First-principles data

diamond cubic Si (space group Fd-3m), interstitial Hf, net spin 3 μB at charge +1 and 2 μB at charge 0 / DFT (r2SCAN) (remark: the spin is unsure) / offset ΔQ of the potential energy curve minima for charge states +1 and 0: 0.71 amu^½ Å / largest atom displacement on changing charge state, +1/0: 0.04 angstrom
monoclinic HfO2 (space group P21/c), interstitial Mo, net spin 1 μB at charge +5 and 2 μB at charge +4 / DFT (r2SCAN) (remark: the spin is unsure; an unsure charge correction) / offset ΔQ of the potential energy curve minima for charge states +5 and +4: 1.98 amu^½ Å / largest atom displacement on changing charge state, +5/+4: 0.10 angstrom
β-Si3N4 (space group P63/m), interstitial Rh, net spin 1 μB at charge 0 and 0 μB at charge -1 / DD-r²SCAN / offset ΔQ of the potential energy curve minima for charge states 0 and -1: 4.84 amu^½ Å / largest atom displacement on changing charge state, 0/-1: 0.45 angstrom
alpha-quartz O2Si (space group P3_221), Ge on the Si site, μ_tot(q = 0) = 0 μB, μ_tot(q = -1) = 1 μB / DD-r²SCAN (remark: the same atoms are lower as another defect) / offset ΔQ of the potential energy curve minima for charge states 0 and -1: 5.76 amu^½ Å / largest atom displacement on changing charge state, 0/-1: 0.77 angstrom